Task: estimate the r2SCAN+rVV10 result for LiNb2Te4 (P3m1, no. 156) (remark: the magnetic order is undecided).
Answer: magnetic moment 0.04 μB per atom

Q: What does hybrid DFT (HSE06) give for PbBi2Nb2O9 (Cmc21)?
A: The formation energy is -1.98 eV per atom.

Q: What does DFT (r2SCAN) give for a (120)-oriented Nb5Te4 surface (I4/m, no. 87) (remark: perhaps lowered by a distortion)?
A: The surface energy is 0.40 J/m².

Task: estimate the DFT (r2SCAN) result for La3HgO2 (C2/m, no. 12) (remark: the magnetic order is undecided).
Answer: magnetic moment 0.05 μB per atom